Crystal; Case; Functional; Remark; Free energy change of the reaction at 200 °C, 1 bar of each gas [eV]
the reaction Co(Me-amd)2(g) → Co(s) + 2 CH3NCNCH3(g) + C2H4(g) + H2(g); Me-amd: N,N'-dimethylacetamidinate; rev-vdW-DF2; this method missed its lab check, putting depositions too far uphill; -0.13